First-principles data

[DFT-PBE] TiNbCl₆ [Fdd2, no. 43]: magnetic moment = 0.38 μB per atom
[r2SCAN+rVV10] Li₇Pr₂C [P4/nmm, no. 129]: density = 2.46 g/cm³, energy above competing phases = 58 meV/atom, states at Fermi level = 0.55 per eV per atom
[DFT-r2SCAN] YMn₄Ag₃ [P4/mmm, no. 123]: magnetic moment = 0.00 μB per atom
[DFT-HSE06] K₂RuO₄ [P6̄2m, no. 189]: calculated band gap = 2.50 eV
[DFT-PBE] LuNiGe₂ [Immm, no. 71]: magnetic moment = 0.00 μB per atom
[DFT-r2SCAN] Nd3Pd3Bi4 [R3] (remark: 4f levels left out): calculated band gap = 0.00 eV
[DFT-PBE] MgMnSi₂N₄ [Pc, no. 7]: density = 3.67 g/cm³, energy above competing phases = 34 meV/atom, cohesive energy = 5.36 eV/atom
[PBEsol+U+V (U and V by linear response)] Cs₂NaFeF₆ [Fm3̄m, no. 225]: largest moment of an atom by PBEsol+U+V = 3.95 μB